At the DFT-r2SCAN level, GaCdPd₁₀As₂ (space group Pmmm) shows a maximum distance from Cd to its first-shell neighbors of 2.890 Å.
At the DFT-r2SCAN level, Cs2RbKCd4P4 (space group C2/m) (-2% biaxial strain in the (010) plane) shows a maximum distance from Cd to its first-shell neighbors of 2.550 Å and a lattice strain Δd/d_0 of the (010) planes of 0.990 %.
At the DFT-r2SCAN level, NiLaCd₂ (space group Cmcm) (-0.75% uniaxial strain along [010]) shows a maximum distance from Cd to its first-shell neighbors of 3.403 Å and an average Poisson strain of 0.230 %.